First-principles data

An In atom (bonded to 5 O; 3.43 Å from the defect) at interstitial H (charge +1; as a hydroxyl; nearest metals Zn at 2.4 Å, Zn at 2.6 Å, In at 2.7 Å, In at 2.9 Å and In at 2.9 Å) in amorphous In-Zn-O with In:Zn = 2:1 was studied in HSE06 on r2SCAN geometries (remark: such values missed their lab check, which had only other elements; a learned potential made the glass), where its quadrupole coupling constant C_Q of ¹¹⁵In equals 168 MHz.